DFT results

Crystal & Case & Functional & Remark & Result \\
\hline
5-atom Al cluster on the bare, p(2×2)-reconstructed Ge(100) surface with buckled dimers & lowest-energy structure found, unreacted with the surface & r²SCAN+rVV10 & this method missed its lab check; the intact adatom is only metastable; a much lower form may have been missed; rests on an intact structure that is metastable against reacting with the surface; the flat form isn't level & binding energy per atom relative to isolated adatoms (positive = bound) 0.55 eV \\
a 3-atom Mg cluster on Ru(0001), with a full layer of H in fcc hollows & lowest form found, unreacted with the surface & RPBE & the same calculation in r2SCAN+rVV10 missed its lab check & binding energy per atom relative to isolated adatoms (positive = bound) 0.27 eV; detachment energy of one atom to an isolated adatom 0.50 eV; formation energy per atom with respect to bulk metal 0.17 eV; average binding energy per atom of the supported cluster, free-atom reference (positive = bound) 1.16 eV \\
platinum cluster (n = 3) on a monolayer MoTe$_2$ support & lowest-energy structure found, unreacted with the surface & rev-vdW-DF2 & the same calculation in r2SCAN+rVV10 missed its lab check & binding energy per atom relative to isolated adatoms (positive = bound) 0.29 eV; detachment energy of one atom to an isolated adatom 0.89 eV; formation energy per atom with respect to bulk metal 2.10 eV \\
a 4-atom In cluster on bare β-Si3N4(0001) & lowest form found, unreacted with the surface & PBEsol & the same calculation in r2SCAN+rVV10 missed its lab check; the surface is metastable, as it has a lower form & binding energy per atom relative to isolated adatoms (positive = bound) 0.29 eV; detachment energy of one atom to an isolated adatom 0.70 eV; average binding energy per atom of the supported cluster, free-atom reference (positive = bound) 3.25 eV; splitting energy into 2-atom + 2-atom adsorbed clusters -0.56 eV \\
4-atom Fe cluster on CH$_3$-terminated Si(111), with one CH$_3$ per top-layer Si atom & lowest-energy structure found, unreacted with the surface & PBEsol & the same calculation in r2SCAN+rVV10 missed its lab check; may include a change of the surface itself; an atom lies within the surface; the lowest form lies wholly beneath the top layer; a cluster reacted with the surface in this method; the flat form isn't level & binding energy per atom relative to isolated adatoms (positive = bound) 0.52 eV; detachment energy of one atom to an isolated adatom 1.14 eV; formation energy per atom with respect to bulk metal 0.80 eV; average binding energy per atom of the supported cluster, free-atom reference (positive = bound) 4.86 eV; splitting energy into 2-atom + 2-atom adsorbed clusters 1.63 eV \\
a 2-atom Zn cluster on θ-TaN(0001), with a full layer of NH in the places of the next N & lowest form found, unreacted with the surface & PBEsol & the same calculation in r2SCAN+rVV10 missed its lab check; an idealized termination & binding energy per atom relative to isolated adatoms (positive = bound) 0.08 eV; detachment energy of one atom to an isolated adatom 0.16 eV; formation energy per atom with respect to bulk metal 1.38 eV; average binding energy per atom of the supported cluster, free-atom reference (positive = bound) 0.21 eV \\
Mn_5 cluster adsorbed on Pt(111) & lowest-energy structure found, unreacted with the surface & r²SCAN+rVV10 & this method missed its lab check; the program warned about an electronic state & binding energy per atom relative to isolated adatoms (positive = bound) -0.10 eV; detachment energy of one atom to an isolated adatom -0.10 eV; average binding energy per atom of the supported cluster, free-atom reference (positive = bound) 4.17 eV; splitting energy into 3-atom + 2-atom adsorbed clusters -0.13 eV \\
Mo_3 on hydroxylated monoclinic HfO$_2$($\bar{1}$11) (2.3 terminal, 2.3 bridging OH per nm²) & lowest-energy structure found, unreacted with the surface & r²SCAN+rVV10 & this method missed its lab check; the intact adatom is only metastable & binding energy per atom relative to isolated adatoms (positive = bound) 1.61 eV; detachment energy of one atom to an isolated adatom 2.43 eV \\
Pd_6 cluster adsorbed on Ir(111) & lowest-energy structure found, unreacted with the surface & r²SCAN+rVV10 & this method missed its lab check; a larger cell may hold a lower, longer shape & binding energy per atom relative to isolated adatoms (positive = bound) 0.31 eV; detachment energy of one atom to an isolated adatom 0.50 eV; average binding energy per atom of the supported cluster, free-atom reference (positive = bound) 4.32 eV; splitting energy into 4-atom + 2-atom adsorbed clusters 0.78 eV; splitting energy into 3-atom + 3-atom adsorbed clusters 0.78 eV \\
a 6-atom Rh cluster on bare RuAl(110) & lowest form found, unreacted with the surface & r²SCAN+rVV10 & this method missed its lab check; a larger cell may hold a lower, longer shape; the program warned about an electronic state; the slab's magnetism may be an artefact & binding energy per atom relative to isolated adatoms (positive = bound) 0.36 eV; detachment energy of one atom to an isolated adatom 0.78 eV \\
4-atom Re cluster on bare CoSi$_2$(111), ending in a Si-Co-Si trilayer & lowest-energy structure found, unreacted with the surface & r²SCAN+rVV10 & this method missed its lab check; a much lower form counts as reacted only by a slightly stretched bond; rests on an intact structure that is metastable against reacting with the surface & binding energy per atom relative to isolated adatoms (positive = bound) -0.77 eV; detachment energy of one atom to an isolated adatom 0.25 eV; formation energy per atom with respect to bulk metal 1.25 eV; average binding energy per atom of the supported cluster, free-atom reference (positive = bound) 6.71 eV; splitting energy into 2-atom + 2-atom adsorbed clusters 4.53 eV \\
Zn_5 cluster adsorbed on Co(0001) & lowest-energy structure found, unreacted with the surface & RPBE & the same calculation in r2SCAN+rVV10 missed its lab check; a larger cell may hold a lower, longer shape & binding energy per atom relative to isolated adatoms (positive = bound) 0.09 eV; detachment energy of one atom to an isolated adatom 0.17 eV; formation energy per atom with respect to bulk metal -0.27 eV; average binding energy per atom of the supported cluster, free-atom reference (positive = bound) 1.01 eV; splitting energy into 3-atom + 2-atom adsorbed clusters 0.28 eV \\
adsorbed zinc cluster of 5 atoms on clean GaN(10$\bar{1}$0) & lowest-energy structure found, unreacted with the surface & r²SCAN+rVV10 & this method missed its lab check & binding energy per atom relative to isolated adatoms (positive = bound) 0.26 eV; detachment energy of one atom to an isolated adatom 0.70 eV; formation energy per atom with respect to bulk metal 0.23 eV; average binding energy per atom of the supported cluster, free-atom reference (positive = bound) 1.46 eV; splitting energy into 3-atom + 2-atom adsorbed clusters 1.21 eV \\
adsorbed antimony cluster of 2 atoms on clean InP(110) & lowest-energy structure found, unreacted with the surface & PBEsol & the same calculation in r2SCAN+rVV10 missed its lab check & binding energy per atom relative to isolated adatoms (positive = bound) 0.41 eV; detachment energy of one atom to an isolated adatom 0.83 eV; average binding energy per atom of the supported cluster, free-atom reference (positive = bound) 2.66 eV \\
Mg_5 cluster adsorbed on Ag(111) & lowest-energy structure found, unreacted with the surface & PBEsol & the same calculation in r2SCAN+rVV10 missed its lab check & binding energy per atom relative to isolated adatoms (positive = bound) 0.08 eV; detachment energy of one atom to an isolated adatom 0.21 eV; formation energy per atom with respect to bulk metal 0.02 eV; average binding energy per atom of the supported cluster, free-atom reference (positive = bound) 1.70 eV; splitting energy into 3-atom + 2-atom adsorbed clusters 0.30 eV \\
a 3-atom Mg cluster on Cu(100) & lowest form found, unreacted with the surface & RPBE & the same calculation in r2SCAN+rVV10 missed its lab check; a much lower form may have been missed; the program warned about an electronic state & binding energy per atom relative to isolated adatoms (positive = bound) 0.09 eV; detachment energy of one atom to an isolated adatom 0.12 eV; formation energy per atom with respect to bulk metal -0.09 eV; average binding energy per atom of the supported cluster, free-atom reference (positive = bound) 1.43 eV \\
adsorbed tin cluster of 6 atoms on clean TiC(100) & lowest-energy structure found, unreacted with the surface & r²SCAN+rVV10 & this method missed its lab check; a larger cell may hold a lower, longer shape & binding energy per atom relative to isolated adatoms (positive = bound) 0.96 eV; detachment energy of one atom to an isolated adatom 0.89 eV; average binding energy per atom of the supported cluster, free-atom reference (positive = bound) 3.82 eV; splitting energy into 4-atom + 2-atom adsorbed clusters 0.38 eV; splitting energy into 3-atom + 3-atom adsorbed clusters 0.62 eV \\
a 6-atom Mg cluster on Al(111) & lowest form found, unreacted with the surface & RPBE & the same calculation in r2SCAN+rVV10 missed its lab check & binding energy per atom relative to isolated adatoms (positive = bound) 0.32 eV; detachment energy of one atom to an isolated adatom 0.39 eV; formation energy per atom with respect to bulk metal 0.21 eV; average binding energy per atom of the supported cluster, free-atom reference (positive = bound) 1.12 eV; splitting energy into 4-atom + 2-atom adsorbed clusters 0.52 eV; splitting energy into 3-atom + 3-atom adsorbed clusters 0.55 eV \\
5-atom gold cluster supported on monolayer SnS$_2$ in the 1T phase & lowest-energy structure found, unreacted with the surface & PBEsol & the same calculation in r2SCAN+rVV10 missed its lab check; rests on an intact structure that is metastable against reacting with the surface & binding energy per atom relative to isolated adatoms (positive = bound) 0.72 eV; detachment energy of one atom to an isolated adatom 1.38 eV \\
3-atom Bi nanocluster on the hydroxylated α-Al$_2$O$_3$(0001) surface carrying 15.3 bridging OH per nm² & lowest-energy structure found, unreacted with the surface & r²SCAN+rVV10 & this method missed its lab check; the flat form isn't level & binding energy per atom relative to isolated adatoms (positive = bound) 1.49 eV; detachment energy of one atom to an isolated adatom 2.20 eV; average binding energy per atom of the supported cluster, free-atom reference (positive = bound) 1.78 eV \\
a 2-atom Mo cluster on bare monoclinic WO3(001) & lowest form found, unreacted with the surface & rev-vdW-DF2 & the same calculation in r2SCAN+rVV10 missed its lab check; an atom lies within the surface; may include a change of the surface itself; rests on an intact structure that is metastable against reacting with the surface & binding energy per atom relative to isolated adatoms (positive = bound) -0.27 eV; detachment energy of one atom to an isolated adatom -0.54 eV \\
6-atom tin cluster supported on monolayer HfS$_2$ in the 1T phase & lowest-energy structure found, unreacted with the surface & rev-vdW-DF2 & the same calculation in r2SCAN+rVV10 missed its lab check & binding energy per atom relative to isolated adatoms (positive = bound) 0.45 eV; detachment energy of one atom to an isolated adatom 0.96 eV; splitting energy into 4-atom + 2-atom adsorbed clusters 1.32 eV; splitting energy into 3-atom + 3-atom adsorbed clusters 1.82 eV \\
2-atom tantalum cluster supported on monolayer PtSe$_2$ in the 1T phase & most stable structure found, including reactions with the surface & PBEsol & the same calculation in r2SCAN+rVV10 missed its lab check; an atom lies within the surface; it reacts with the surface, and a lower structure may well be missing & binding energy per atom relative to isolated adatoms (positive = bound) 0.59 eV \\
Co_5/NH-TiN(111) (full NH layer on the next N sites) & lowest-energy structure found, unreacted with the surface & RPBE & the same calculation in r2SCAN+rVV10 missed its lab check; the intact adatom is only metastable; rests on an intact structure that is metastable against reacting with the surface; an idealized termination & binding energy per atom relative to isolated adatoms (positive = bound) 0.19 eV; detachment energy of one atom to an isolated adatom -0.80 eV \\
silver cluster (n = 4) on a monolayer MoSe$_2$ support & lowest-energy structure found, unreacted with the surface & rev-vdW-DF2 & the same calculation in r2SCAN+rVV10 missed its lab check & binding energy per atom relative to isolated adatoms (positive = bound) 0.82 eV; formation energy per atom with respect to bulk metal 1.25 eV; average binding energy per atom of the supported cluster, free-atom reference (positive = bound) 1.51 eV; splitting energy into 2-atom + 2-atom adsorbed clusters 1.14 eV \\
Re_5 cluster adsorbed on Ti(0001) & lowest-energy structure found, unreacted with the surface & PBEsol & the same calculation in r2SCAN+rVV10 missed its lab check; includes a change of the slab's own moment; the program warned about an electronic state; the slab's magnetism may be an artefact & binding energy per atom relative to isolated adatoms (positive = bound) 0.39 eV; detachment energy of one atom to an isolated adatom 0.65 eV \\
cluster of 3 Ru atoms on α-cristobalite SiO$_2$(101) terminated by 2.4 OSi(CH3)3 and 2.4 OH groups per square nanometer & lowest-energy structure found, unreacted with the surface & r²SCAN+rVV10 & this method missed its lab check; may include a change of the surface itself; an atom lies within the surface; rests on an intact structure that is metastable against reacting with the surface & binding energy per atom relative to isolated adatoms (positive = bound) 1.89 eV; detachment energy of one atom to an isolated adatom 3.42 eV; formation energy per atom with respect to bulk metal 3.87 eV; average binding energy per atom of the supported cluster, free-atom reference (positive = bound) 2.80 eV \\
Mg_3 cluster adsorbed on Ta(110) & lowest-energy structure found, unreacted with the surface & r²SCAN+rVV10 & this method missed its lab check & binding energy per atom relative to isolated adatoms (positive = bound) -0.05 eV; detachment energy of one atom to an isolated adatom -0.09 eV; formation energy per atom with respect to bulk metal -0.49 eV; average binding energy per atom of the supported cluster, free-atom reference (positive = bound) 2.31 eV \\
2-atom nickel cluster on the bare (110) surface of rutile TiO$_2$ & lowest-energy structure found, unreacted with the surface & HSE06+D3(BJ)//r²SCAN+rVV10 & the same calculation in r2SCAN+rVV10 missed its lab check; the program warned about an electronic state; depends on the slab's thickness & binding energy per atom relative to isolated adatoms (positive = bound) 0.37 eV; detachment energy of one atom to an isolated adatom 0.74 eV \\
a 4-atom Mn cluster on bare MgO(100) & lowest form found, unreacted with the surface & r²SCAN+rVV10 & this method missed its lab check & binding energy per atom relative to isolated adatoms (positive = bound) 0.72 eV; detachment energy of one atom to an isolated adatom 1.33 eV; average binding energy per atom of the supported cluster, free-atom reference (positive = bound) 1.70 eV; splitting energy into 2-atom + 2-atom adsorbed clusters 1.52 eV \\
a 5-atom Mg cluster on Rh(111) & lowest form found, unreacted with the surface & r²SCAN+rVV10 & this method missed its lab check; the program warned about an electronic state; the slab's magnetism may be an artefact & binding energy per atom relative to isolated adatoms (positive = bound) -0.05 eV; detachment energy of one atom to an isolated adatom -0.06 eV; formation energy per atom with respect to bulk metal -0.96 eV; average binding energy per atom of the supported cluster, free-atom reference (positive = bound) 2.78 eV; splitting energy into 3-atom + 2-atom adsorbed clusters -0.14 eV \\